C8H8Ag2CoN6O11 [P-1] / r2SCAN+rVV10 / mean Bader charge (Ag) 0.67 e / mean Bader charge (Co) 1.44 e / mean Bader charge (C) 1.11 e / mean Bader charge (O) -1.25 e / mean Bader charge (N) -0.53 e / mean Bader charge (H) 0.65 e
Y3Co7Cu2 [R-3m] / r2SCAN / mean Bader charge (Y) 1.55 e / mean Bader charge (Co) -0.54 e / mean Bader charge (Cu) -0.43 e